DFT results

Calculations on CsK4ReO6 in C2/m with r2SCAN yield an enthalpy of formation of -1.8 eV per atom.
Calculations on NaLiTiS3 in P21/m with r2SCAN yield an enthalpy of formation of -1.5 eV per atom.
With r2SCAN, we obtain for Hf3V2Al6 in Pmmn an enthalpy of formation of -0.4 eV per atom.
With r2SCAN, we obtain for sodium trifluorocuprate in P21/c an enthalpy of formation of -2.3 eV per atom.
With r2SCAN, we obtain for Sr2ScPt4Ge3 in P-4m2 an enthalpy of formation of -0.9 eV per atom.
Calculations on LaAgAl in Imm2 with r2SCAN yield an enthalpy of formation of -0.4 eV per atom.
Calculations on ThCoSb in F-43m with r2SCAN yield an enthalpy of formation of -0.7 eV per atom.
With r2SCAN, we obtain for Ti2NiIr in Fmmm an enthalpy of formation of -0.7 eV per atom.
Calculations on CrMnNi4Sn2 in R-3m with r2SCAN yield an enthalpy of formation of -0.2 eV per atom.
With r2SCAN+rVV10, we obtain for K2ThSnTe4 in P2/m an enthalpy of formation of -1.2 eV per atom.
With r2SCAN+rVV10, we obtain for AgAuGa2Te4 in I-4 an enthalpy of formation of -0.3 eV per atom.
Calculations on K2Cr2O7 in C2/c with r2SCAN yield an enthalpy of formation of -2.0 eV per atom. When K2Cr2O7 (P-1) is measured, the formation enthalpy is -1.943 eV/atom (298 K).
With r2SCAN, we obtain for V11Mo in Immm an enthalpy of formation of 0.0 eV per atom.
Calculations on BaLa2FeS5 in I4/mcm with r2SCAN yield an enthalpy of formation of -2.1 eV per atom.
With r2SCAN+U+rVV10, we obtain for RbYCo2Cl8 in C2/m an enthalpy of formation of -1.7 eV per atom.
With r2SCAN, we obtain for Ni4Si in I4/m an enthalpy of formation of -0.3 eV per atom.
With r2SCAN+U, we obtain for KTlUCl6 in P-31c an enthalpy of formation of -2.0 eV per atom.
Calculations on BaZn9Al2 in I41/amd with r2SCAN yield an enthalpy of formation of -0.2 eV per atom.
Calculations on CaLa3Sn2 in Ibam with r2SCAN yield an enthalpy of formation of -0.7 eV per atom.
Calculations on Zr6Ga3C2N in C2/m with r2SCAN yield an enthalpy of formation of -1.0 eV per atom.
With r2SCAN, we obtain for Th2CoNiSi4 in Amm2 an enthalpy of formation of -0.8 eV per atom.
With r2SCAN, we obtain for Li2CuSiO4 in I-42m an enthalpy of formation of -2.2 eV per atom.
With r2SCAN, we obtain for Cs2KGa3F12 in R-3m an enthalpy of formation of -3.0 eV per atom.
With r2SCAN+rVV10, we obtain for Rb2KSnBr5 in Cmc21 an enthalpy of formation of -1.6 eV per atom.
With r2SCAN, we obtain for Sr4Ca3Sn3N2 in Cmmm an enthalpy of formation of -0.9 eV per atom.
Calculations on PdPtAgSb in F-43m with r2SCAN yield an enthalpy of formation of -0.2 eV per atom.
With r2SCAN, we obtain for Rb3Cm(PO4)2 in P-3m1 an enthalpy of formation of -2.7 eV per atom.
Calculations on K3Na3PbI8 in R-3m with r2SCAN+rVV10 yield an enthalpy of formation of -1.4 eV per atom.
Calculations on CaCrF6 in Fm-3m with r2SCAN+U yield an enthalpy of formation of -3.3 eV per atom.
With r2SCAN+rVV10, we obtain for Cs2ScPaTe4 in P2/m an enthalpy of formation of -1.3 eV per atom.
With r2SCAN+rVV10, we obtain for TlUCl6 in C2/m an enthalpy of formation of -1.8 eV per atom.
Calculations on Tl2GaPuBr6 in P21/c with r2SCAN+U yield an enthalpy of formation of -1.3 eV per atom.